DFT results

- amorphous InGaZnO4 cooled from the melt at 3 K/ps, O atom (bonded to 1 Ga and 2 Zn; 3.36 Å from the defect) at an O vacancy (charge 0; the missing O was bonded to 1 In, 1 Ga and 1 Zn; nearest metals Ga at 1.5 Å, Zn at 1.8 Å, In at 1.8 Å, In at 3.4 Å and Zn at 3.4 Å): LAK on r2SCAN geometries (remark: such values missed their lab check; a learned potential made the glass) ¹⁷O C_Q 3.59 MHz
- amorphous In-Zn oxide (In:Zn = 1:5), O atom (bonded to 2 In and 3 Zn; 3.76 Å from the defect) at interstitial H (charge +1; as a hydroxyl; nearest metals Zn at 2.4 Å, Zn at 2.5 Å, Zn at 2.5 Å, Zn at 2.6 Å and Zn at 2.7 Å): HSE06 on r2SCAN geometries (remark: such values missed their lab check; a learned potential made the glass; includes a lasting rearrangement of the glass) ¹⁷O C_Q -1.56 MHz
- amorphous In-Ga-Zn oxide (In:Ga:Zn = 1:1:4), O atom (bonded to 1 Ga and 3 Zn; 2.95 Å from the defect) at an O vacancy (charge 0; the missing O was bonded to 1 In and 3 Zn; nearest metals Zn at 1.5 Å, Zn at 1.7 Å, In at 1.9 Å, Zn at 2.5 Å and Zn at 3.6 Å): LAK on r2SCAN geometries (remark: such values missed their lab check; a learned potential made the glass) ¹⁷O C_Q -2.91 MHz
- amorphous In-Ga-Zn-O (In:Ga:Zn = 4:1:1), O atom (bonded to 2 In and 2 Zn; 2.93 Å from the defect) at an O vacancy holding one H (charge +1; as H on metal; the missing O was bonded to 3 In and 1 Zn; nearest metals In at 2.0 Å, In at 2.2 Å, Zn at 2.3 Å, In at 2.4 Å and Zn at 3.2 Å): r2SCAN (remark: such values missed their lab check; a learned potential made the glass; the sign means little, as η is near 1) ¹⁷O C_Q -2.53 MHz, asymmetry parameter η of the electric field gradient tensor 0.99
- amorphous In-Ga-Zn-O (In:Ga:Zn = 2:1:1), O atom (bonded to 3 In and 1 Ga; 2.90 Å from the defect) at interstitial H (charge +1; as a hydroxyl; nearest metals Zn at 2.3 Å, In at 2.6 Å, In at 2.7 Å, In at 2.9 Å and In at 2.9 Å): HSE06 on r2SCAN geometries (remark: such values missed their lab check; a learned potential made the glass) ¹⁷O C_Q -2.12 MHz
- amorphous In-Ga-Zn-O (In:Ga:Zn = 4:2:3), O atom (bonded to 2 In and 1 Zn at 1.89 to 2.05 Å) (the lower in coupling of 2 such), quenched sample no. 3, free of defects: LAK on r2SCAN geometries (remark: such values missed their lab check; a learned potential made the glass) ¹⁷O C_Q -4.97 MHz
- amorphous In-Ga-Zn oxide (In:Ga:Zn = 10:1:1), O atom (bonded to 4 In; 3.56 Å from the defect) at an O vacancy holding one H (charge -1; as H on metal; the missing O was bonded to 4 In; nearest metals In at 2.2 Å, In at 2.4 Å, In at 2.5 Å, In at 2.6 Å and In at 2.6 Å): HSE06 on r2SCAN geometries (remark: such values missed their lab check; a learned potential made the glass; it may ionize in a larger cell; metals trap two of the electrons, and in HSE06 such forms are almost never as stable as charge +1) ¹⁷O C_Q -1.82 MHz
- amorphous In-Ga-Zn-O (In:Ga:Zn = 3:1:2), O atom (bonded to 3 In and 1 Zn at 2.09 to 2.16 Å), quenched sample no. 7, free of defects: r2SCAN (remark: such values missed their lab check; a learned potential made the glass) ¹⁷O C_Q 3.03 MHz, asymmetry parameter η of the electric field gradient tensor 0.59
- amorphous In-Ga-Zn-O (In:Ga:Zn = 1:2:1), O atom (bonded to 1 In and 2 Ga; 2.71 Å from the defect) at an O vacancy holding one H (charge +1; as H on metal; the missing O was bonded to 1 In, 2 Ga and 1 Zn; nearest metals Zn at 1.9 Å, In at 2.0 Å, Ga at 2.4 Å, Ga at 2.9 Å and Ga at 3.2 Å): r2SCAN (remark: such values missed their lab check; a learned potential made the glass; includes a lasting rearrangement of the glass) ¹⁷O C_Q 5.61 MHz, asymmetry parameter η of the electric field gradient tensor 0.36
- amorphous In-Ga-Zn-O (In:Ga:Zn = 3:1:1), O atom (bonded to 3 In and 1 Zn; 2.56 Å from the defect) at interstitial H (charge -1; as a hydroxyl; nearest metals In at 2.5 Å, Zn at 2.7 Å, In at 2.7 Å, In at 2.8 Å and In at 3.1 Å): HSE06 on r2SCAN geometries (remark: such values missed their lab check; a learned potential made the glass; it may ionize in a larger cell; metals trap two of the electrons, and in HSE06 such forms are almost never as stable as charge +1; includes a lasting rearrangement of the glass) ¹⁷O C_Q 2.22 MHz
- In2O3 in the amorphous phase, O atom (bonded to 3 In; 3.48 Å from the defect) at an O vacancy holding one H (charge +1; as H on metal; the missing O was bonded to 3 In; nearest metals In at 2.1 Å, In at 2.3 Å, In at 3.1 Å, In at 3.7 Å and In at 3.9 Å): LAK on r2SCAN geometries (remark: such values missed their lab check; a learned potential made the glass; includes a lasting rearrangement of the glass) ¹⁷O C_Q -4.66 MHz
- a-InGaO (In:Ga = 1:5), O atom (bonded to 1 In and 2 Ga; 3.63 Å from the defect) at interstitial H (charge -1; as a hydroxyl; nearest metals Ga at 2.3 Å, Ga at 2.4 Å, In at 2.6 Å, Ga at 2.8 Å and Ga at 3.0 Å): LAK on r2SCAN geometries (remark: such values missed their lab check; a learned potential made the glass; metals trap two of the electrons, and in HSE06 such forms are almost never as stable as charge +1) ¹⁷O C_Q 5.88 MHz
- amorphous In-Ga-Zn-O (In:Ga:Zn = 1:3:2), O atom (bonded to 1 In and 2 Ga; 3.38 Å from the defect) at interstitial H (charge +1; as a hydroxyl; nearest metals Ga at 2.5 Å, Zn at 2.7 Å, In at 2.8 Å, Ga at 3.4 Å and Ga at 3.4 Å): LAK on r2SCAN geometries (remark: such values missed their lab check; a learned potential made the glass) ¹⁷O C_Q 5.43 MHz
- amorphous In-Zn oxide (In:Zn = 2:1), O atom (bonded to 2 In and 2 Zn; 1.88 Å from the defect) at an O vacancy (charge +2; the missing O was bonded to 3 In and 1 Zn; nearest metals Zn at 1.9 Å, In at 2.1 Å, In at 2.4 Å, In at 2.9 Å and In at 3.3 Å): r2SCAN (remark: such values missed their lab check; a learned potential made the glass; includes a lasting rearrangement of the glass) ¹⁷O C_Q 3.54 MHz, asymmetry parameter η of the electric field gradient tensor 0.55
- amorphous In-Ga-Zn oxide (In:Ga:Zn = 1:4:1), O atom (bonded to 2 In and 2 Ga; 3.42 Å from the defect) at an O vacancy (charge 0; the missing O was bonded to 1 In and 2 Ga; nearest metals Ga at 1.6 Å, Ga at 1.7 Å, In at 2.0 Å, Ga at 3.0 Å and Ga at 3.3 Å): LAK on r2SCAN geometries (remark: such values missed their lab check; a learned potential made the glass; the sign means little, as η is near 1) ¹⁷O C_Q -2.23 MHz
- a-InGaO (In:Ga = 1:2), O atom (bonded to 2 In and 2 Ga at 1.83 to 2.24 Å), quenched sample no. 2, free of defects: r2SCAN (remark: such values missed their lab check; a learned potential made the glass) ¹⁷O C_Q -2.52 MHz, asymmetry parameter η of the electric field gradient tensor 0.83
- a-InGaO (In:Ga = 3:1), O atom (bonded to 3 In and 1 Ga; 2.93 Å from the defect) at an O vacancy (charge 0; the missing O was bonded to 2 In and 2 Ga; nearest metals Ga at 1.8 Å, In at 1.9 Å, Ga at 2.2 Å, In at 2.7 Å and Ga at 3.3 Å): LAK on r2SCAN geometries (remark: such values missed their lab check; a learned potential made the glass; it may ionize in a larger cell; the sign means little, as η is near 1) ¹⁷O C_Q -3.87 MHz
- a-GaZnO (Ga:Zn = 1:2), O atom (bonded to 4 Zn; 2.13 Å from the defect) at an O vacancy holding one H (charge -1; as H on metal; the missing O was bonded to 4 Zn; nearest metals Zn at 1.6 Å, Zn at 1.8 Å, Zn at 1.9 Å, Zn at 2.1 Å and Zn at 2.9 Å): r2SCAN (remark: such values missed their lab check; a learned potential made the glass; it may ionize in a larger cell; metals trap two of the electrons, and in HSE06 such forms are almost never as stable as charge +1) ¹⁷O C_Q 0.38 MHz, asymmetry parameter η of the electric field gradient tensor 0.45
- amorphous In-Zn oxide (In:Zn = 1:3), O atom (bonded to 2 In and 2 Zn; 3.68 Å from the defect) at an O vacancy holding one H (charge -1; as H on metal; the missing O was bonded to 1 In and 3 Zn; nearest metals Zn at 1.5 Å, Zn at 2.0 Å, Zn at 2.1 Å, In at 2.1 Å and In at 3.5 Å): LAK on r2SCAN geometries (remark: such values missed their lab check; a learned potential made the glass; it may ionize in a larger cell; metals trap two of the electrons, and in HSE06 such forms are almost never as stable as charge +1; the sign means little, as η is near 1) ¹⁷O C_Q -1.82 MHz
- amorphous In-Ga-Zn oxide (In:Ga:Zn = 2:2:1), O atom (bonded to 2 Ga and 1 Zn; 2.87 Å from the defect) at interstitial H (charge -1; as H on metal; nearest metals Ga at 1.8 Å, Zn at 1.9 Å, In at 2.0 Å, Ga at 3.3 Å and Zn at 3.7 Å): LAK on r2SCAN geometries (remark: such values missed their lab check; a learned potential made the glass; usually not the lowest form at this charge) ¹⁷O C_Q 4.83 MHz
- amorphous In-Ga-Zn-O (In:Ga:Zn = 5:1:6), O atom (bonded to 1 In and 3 Zn; 3.11 Å from the defect) at interstitial H (charge -1; as a hydroxyl; nearest metals Zn at 2.3 Å, In at 2.6 Å, In at 2.8 Å, Zn at 2.9 Å and In at 2.9 Å): LAK on r2SCAN geometries (remark: such values missed their lab check; a learned potential made the glass; it may ionize in a larger cell; metals trap two of the electrons, and in HSE06 such forms are almost never as stable as charge +1) ¹⁷O C_Q -3.11 MHz
- amorphous In-Zn oxide (In:Zn = 1:1), O atom (bonded to 3 In and 1 Zn at 2.13 to 2.19 Å), defect-free, quenched sample 1: r2SCAN with semicore states (remark: such values missed their lab check; a learned potential made the glass) ¹⁷O C_Q 2.91 MHz
- amorphous In-Ga-Zn-O (In:Ga:Zn = 2:3:1), O atom (bonded to 1 In, 2 Ga and 1 Zn; to 1 In and 2 Ga without the defect; 3.86 Å from the defect) at interstitial H (charge -1; as H on metal; nearest metals Zn at 1.6 Å, Ga at 1.9 Å, Zn at 2.3 Å, Ga at 2.8 Å and Ga at 3.0 Å): LAK on r2SCAN geometries (remark: such values missed their lab check; a learned potential made the glass; usually not the lowest form at this charge; the sign means little, as η is near 1) ¹⁷O C_Q -2.24 MHz
- a-InGaO (In:Ga = 1:1), O atom (bonded to 2 In and 2 Ga; to 1 In and 2 Ga without the defect; 2.53 Å from the defect) at interstitial H (charge -1; as H on metal; nearest metals In at 1.8 Å, Ga at 2.3 Å, Ga at 2.9 Å, In at 3.0 Å and Ga at 3.2 Å): r2SCAN (remark: such values missed their lab check; a learned potential made the glass; usually not the lowest form at this charge) ¹⁷O C_Q 2.51 MHz, asymmetry parameter η of the electric field gradient tensor 0.25
- a-GaZnO (Ga:Zn = 5:1), O atom (bonded to 3 Ga at 1.82 to 2.04 Å), quenched sample no. 2, free of defects: HSE06 on r2SCAN geometries (remark: such values missed their lab check; a learned potential made the glass) ¹⁷O C_Q 3.73 MHz
- Ga2O3 in the amorphous phase, O atom (bonded to 3 Ga; 2.60 Å from the defect) at an O vacancy holding two H (charge 0; as two H on metals; the missing O was bonded to 3 Ga; nearest metals Ga at 1.8 Å, Ga at 1.8 Å, Ga at 2.5 Å, Ga at 3.1 Å and Ga at 3.5 Å): LAK on r2SCAN geometries (remark: such values missed their lab check; a learned potential made the glass) ¹⁷O C_Q 6.05 MHz
- amorphous In-Zn oxide (In:Zn = 1:2), O atom (bonded to 2 In and 2 Zn; 2.80 Å from the defect) at an O vacancy holding one H (charge +1; as H on metal; the missing O was bonded to 2 In and 2 Zn; nearest metals Zn at 2.0 Å, Zn at 2.1 Å, In at 2.1 Å, In at 2.4 Å and Zn at 3.4 Å): HSE06 on r2SCAN geometries (remark: such values missed their lab check; a learned potential made the glass) ¹⁷O C_Q 3.66 MHz
- amorphous In-Ga-Zn oxide (In:Ga:Zn = 1:1:2), O atom (bonded to 1 Ga and 3 Zn; 3.55 Å from the defect) at interstitial H (charge +1; as a hydroxyl; nearest metals Zn at 2.5 Å, Zn at 2.6 Å, Zn at 2.6 Å, Zn at 2.9 Å and Zn at 3.0 Å): HSE06 on r2SCAN geometries (remark: such values missed their lab check; a learned potential made the glass; includes a lasting rearrangement of the glass) ¹⁷O C_Q -1.68 MHz